DFT-PBE predicts that HfCoNiSi2 in I-4m2, #119 ((100) plane strained biaxially by -1.5%) has a density of states within about 0.2 eV of the Fermi level of 0.527 states/eV per atom, a spin polarisation near the Fermi level of 2.20 % and a largest spin moment on one atom of 0.570 μB. rVV10 predicts that Ge2Al2Te5 in P-3m1, #164 (cell parameters taken from Ge2Ga2Te5) (remark: doubtful) has a density of states within about 0.2 eV of the Fermi level of 0.119 states/eV per atom.